Simulation summary

rhombohedral In$_2$WN$_4$ [R$\bar{3}$, rhombohedral] | r²SCAN | ρ$_{calc}$ 6.66 g/cm^3 | energy relative to the most stable decomposition products 54 meV per atom | cohesive energy per atom 4.76 eV per atom